AuTcCl6 in P-1 was studied in r²SCAN, where its maximum magnetic moment on an individual atom equals 1.81 Bohr magnetons, its μ_0M_s equals 0.00 T and its magnetic energy difference ΔE = E_other − E_FM (lowest-energy other order) equals -8 meV per magnetic atom.
Within r²SCAN, Ta5Ge3B in P6_3/mcm is found to have an enthalpy of formation of -0.50 eV per atom.
Within r²SCAN, ScZrSiP in Pmmn is found to have a volume per atom of 18.4 Å³/atom.
Within r2SCANh, chalcopyrite CuBTe2 is found to have a volume per atom of 21.6 Å³/atom.
Within HSE06, CaVHO2 in P4/mmm is found to have a net magnetic moment μ of 0.00 μB/atom.
Within HSE06, LiAlC in P6_3mc is found to have a computed band gap E_g of 2.48 eV.
KCoF4 in P2_1/m was studied in r2SCAN+U, where its volume per atom equals 15.7 Å³/atom.
Within r2SCAN+rVV10, CaAgAs in P-62m is found to have a net magnetic moment μ of 0.00 μB/atom.